Simulation summary

Task: estimate the RPBE result for Ag substituting for Cu at the (211) twin boundary of θ-CuAl$_2$ (1.36 solute atoms/nm²) (remark: not checked against measurements; may include another fault beside the boundary).
Answer: segregation energy relative to the equivalent site in bulk CuAl$_2$ (negative if bound), most stable site -0.14 eV